Simulation summary

Compound, Space group, Functional, Result
Sr2SeI2, No. 164, r2SCAN+D4, effective mass of electrons 0.57 mₑ
CaMgTl2Br6, No. 148, MACE-MPA-0 (machine-learned potential), formation enthalpy -1.54 eV/atom